First-principles data

Compound & Space group & Theory & Result \\
\hline
monoclinic Hf4 In3 Ti2 & C2/m & r2SCAN & mean Bader basin volume (Hf) 20.0 Å³; mean Bader basin volume (Ti) 14.8 Å³; mean Bader basin volume (In) 25.6 Å³ \\
triclinic Ca13 Nb3 O36 Si8 & P1 & HSE06 & sizes of the largest moments within atomic spheres (Nb) 0.42 μB \\
TaGa & Cmcm & r2SCAN & resistivity times mean free path along worst axis 28.5 ×10⁻¹⁶ Ω m² \\
triclinic C$_{18}$H$_{14}$BrN & P1 & r2SCAN+rVV10 & mean Bader basin volume (C) 10.9 Å³; mean Bader basin volume (H) 6.4 Å³; mean Bader basin volume (N) 23.3 Å³; mean Bader basin volume (Br) 38.3 Å³ \\
orthorhombic K4 P2 S8 Sr1 & Ibam & r2SCAN+rVV10 & electron effective mass 2.70 electron masses \\
orthorhombic K2 Pd3 Te4 & Fmmm & r2SCAN+rVV10 & formation energy -0.68 eV per atom \\
monoclinic Fr1 Pd1 Po1 & C2/m & r2SCAN+rVV10 & states at the Fermi level per eV per atom of its element (Pd 4d) 0.40; states at the Fermi level per eV per atom of its element (Po 6p) 0.54 \\
monoclinic Ca1 La5 S6 & C2/m & r2SCAN+rVV10 & states at the Fermi level per eV per atom of its element (Ca 3d) 0.20; states at the Fermi level per eV per atom of its element (La 5d) 0.73; states at the Fermi level per eV per atom of its element (La 4f) 0.16; states at the Fermi level per eV per atom of its element (S 3p) 0.052 \\